At the r²SCAN level, MnGaP2O8 [#5] (remark: doubtful) shows a hole effective mass (harmonic mean over directions) of 3.576 m_0.